Crystal	Space group	Method	Remark	Result
WLuN3	R3c, rhombohedral	PBEsol	-	shear modulus (Hill average) 45.72 GPa; Young's modulus (Hill average) 127.1 GPa; elastic constant C11 390.1 GPa; elastic constant C12 197.3 GPa; elastic constant C13 118.7 GPa
SrMgIn2	Fm-3m	LDA	-	shear modulus (Hill average) 14.98 GPa; Young's modulus (Hill average) 40.10 GPa; elastic constant C11 59.98 GPa; elastic constant C12 32.02 GPa; elastic constant C44 15.69 GPa; Poisson's ratio (Hill average) 0.338
SnAuAg	R-3m, rhombohedral	PET-OMAD-S (machine-learned potential)	-	shear modulus (Hill average) 13.52 GPa; Young's modulus (Hill average) 38.19 GPa; elastic constant C11 96.36 GPa; elastic constant C12 73.28 GPa; elastic constant C13 53.18 GPa; elastic constant C33 102.0 GPa
Pb2Zn2S3Se	R-3m	PET-OMAD-S (machine-learned potential)	-	shear modulus (Hill average) 27.24 GPa; Young's modulus (Hill average) 72.21 GPa; elastic constant C11 92.24 GPa; elastic constant C12 55.39 GPa; elastic constant C13 51.84 GPa; elastic constant C33 121.3 GPa
ZnCd6Se3Te4	R3m, rhombohedral	Stillinger-Weber (force field)	-	shear modulus (Hill average) 24.21 GPa; Young's modulus (Hill average) 62.32 GPa; elastic constant C11 82.69 GPa; elastic constant C12 32.59 GPa; elastic constant C13 30.17 GPa; elastic constant C33 87.93 GPa
NbGaSr2O6	I4/m, tetragonal	PET-OMAD-S (machine-learned potential)	doubtful: the cell is unstable against strain in DFT	shear modulus (Hill average) 65.89 GPa; Young's modulus (Hill average) 174.3 GPa; elastic constant C11 272.7 GPa; elastic constant C12 86.95 GPa; elastic constant C13 119.5 GPa; elastic constant C33 282.2 GPa
TiCdCu2S2Se2	C2, monoclinic	PET-OMAD-S (machine-learned potential)	-	shear modulus (Hill average) 14.72 GPa; Young's modulus (Hill average) 41.38 GPa; Poisson's ratio (Hill average) 0.405; longitudinal speed of sound in a polycrystal 4.284 km/s; transverse speed of sound in a polycrystal 1.711 km/s; elastic Debye temperature 209.1 K
ZrPtS2Se2	P-3m1	rVV10	-	shear modulus (Hill average) 24.16 GPa; Young's modulus (Hill average) 60.50 GPa; elastic constant C11 130.8 GPa; elastic constant C12 35.29 GPa; elastic constant C13 17.20 GPa; elastic constant C33 37.48 GPa
In2BAlAs4	R3m, rhombohedral	PET-OMAD-S (machine-learned potential)	-	shear modulus (Hill average) 28.26 GPa; Young's modulus (Hill average) 74.13 GPa; elastic constant C11 97.53 GPa; elastic constant C12 46.92 GPa; elastic constant C13 40.44 GPa; elastic constant C33 146.1 GPa
Pb2Ni2BaO7	I4/mmm, tetragonal	HSE06	not the ground state	shear modulus (Hill average) 64.16 GPa; Young's modulus (Hill average) 166.6 GPa; elastic constant C11 249.8 GPa; elastic constant C12 86.69 GPa; elastic constant C13 86.26 GPa; elastic constant C33 224.4 GPa
Sr3AsFBr2	P4/mmm, tetragonal	PET-MAD-S 1.6 (machine-learned potential)	-	shear modulus (Hill average) 21.07 GPa; Young's modulus (Hill average) 51.89 GPa; elastic constant C11 83.45 GPa; elastic constant C12 10.54 GPa; elastic constant C13 7.22 GPa; elastic constant C33 73.88 GPa
Cu2GeSSe2	Cmc2_1, orthorhombic	PET-OMat-S (machine-learned potential)	-	shear modulus (Hill average) 26.71 GPa; Young's modulus (Hill average) 70.22 GPa; Poisson's ratio (Hill average) 0.315; longitudinal speed of sound in a polycrystal 4.388 km/s; transverse speed of sound in a polycrystal 2.283 km/s; elastic Debye temperature 275.5 K